DFT results

DFT (PBEsol) predicts that Sc15TaPt4Pd8Zn4 [R3m] has a density of electronic states g(E) within roughly 0.4 eV on either side of the Fermi level of 0.771 states/eV per atom. hybrid DFT (HSE06) predicts that a neutral Vac_Ge center (site 1 of 4) in FeGe4La2 [Amm2] (35-atom simulation cell) has a density of electronic states g(E) within roughly 0.4 eV on either side of the Fermi level of 0.305 states/eV per atom, a spin polarization ratio near the Fermi energy of -6.52 %, a total magnetic moment per cell of 13.86 μB and a highest spin magnetic moment among all atomic sites of 2.741 μB. DFT (PBEsol) predicts that a neutral Vac_Ag center (site 1 of 5) in Ag12Au3In [P4/mmm] (32-atom simulation cell) has a density of electronic states g(E) within roughly 0.4 eV on either side of the Fermi level of 0.282 states/eV per atom. MVS predicts that BiHoPd [F-43m] has a density of electronic states g(E) within roughly 0.4 eV on either side of the Fermi level of 1.583 states/eV per atom, a spin polarization ratio near the Fermi energy of -79.36 % and a highest spin magnetic moment among all atomic sites of 3.653 μB. DFT (r2SCAN) predicts that Cr substituting for Fe (site 2 of 3) in Fe2Co3Ge [P-3m1] (1 in 12) has a density of electronic states g(E) within roughly 0.4 eV on either side of the Fermi level of 0.267 states/eV per atom, a spin polarization ratio near the Fermi energy of 31.63 %, a total magnetic moment per cell of 63.93 μB and a highest spin magnetic moment among all atomic sites of 3.165 μB. r2SCAN+rVV10 gives a Pb_As center (site 1 of 2) in AsHf2 [P31m] (substituted fraction x = 1/9) a density of electronic states g(E) within roughly 0.4 eV on either side of the Fermi level of 0.583 states/eV per atom. DFT (PBEsol) predicts that a neutral Ca-on-Au antisite (next to 12 Au) in CaAu7 [Fm-3m] (32-atom cell) has a density of electronic states g(E) within roughly 0.4 eV on either side of the Fermi level of 0.334 states/eV per atom. DFT (PBEsol) gives AgGaZn2 [R3m] a density of electronic states g(E) within roughly 0.4 eV on either side of the Fermi level of 0.282 states/eV per atom. r2SCAN+SOC gives a Mg_In center in Cu2In [Fd-3m] (substituted fraction x = 1/8) (remark: doubtful) a density of electronic states g(E) within roughly 0.4 eV on either side of the Fermi level of 0.321 states/eV per atom. HSE03 gives an Al_Mg center (13-fold site) in CoMg6Sn2 [P-62m] (substituted fraction x = 1/18) a density of electronic states g(E) within roughly 0.4 eV on either side of the Fermi level of 0.323 states/eV per atom. HSE06+D3(BJ) gives a Br_S center in 1T-NbS2 (substituted fraction x = 1/18) a density of electronic states g(E) within roughly 0.4 eV on either side of the Fermi level of 0.283 states/eV per atom. DFT (LDA) gives La2Fe4AsPN2 [Amm2] a density of electronic states g(E) within roughly 0.4 eV on either side of the Fermi level of 0.899 states/eV per atom, a spin polarization ratio near the Fermi energy of -30.69 % and a highest spin magnetic moment among all atomic sites of 1.875 μB. r2SCAN+D3(BJ) gives a Ga_Bi center (site 2 of 2) in Bi3Se4 [R-3m] (substituted fraction x = 1/12) a density of electronic states g(E) within roughly 0.4 eV on either side of the Fermi level of 0.292 states/eV per atom. MS-B86bl predicts that a C_N center (site 1 of 8) in Mo3N4Ti [P3m1] (4.17% C substitution) has a density of electronic states g(E) within roughly 0.4 eV on either side of the Fermi level of 0.398 states/eV per atom. DFT (PBEsol) predicts that a B_N center in InN2Ti4Zn [P-6m2] (substituted fraction x = 1/8) has a density of electronic states g(E) within roughly 0.4 eV on either side of the Fermi level of 0.481 states/eV per atom. DFT (r2SCAN) predicts that a Zr_Y center in LaOs4Y [F-43m] (substituted fraction x = 1/4) has a density of electronic states g(E) within roughly 0.4 eV on either side of the Fermi level of 0.982 states/eV per atom.